We ran r2SCAN on monoclinic RbGaGeBr2Cl4 in C2 (remark: doubtful: the cell and its end members may not have kept one structure) and found that its energy of mixing from RbGaGeBr6 and RbGaGeCl6 in the P312 structure is -2.045 meV/atom.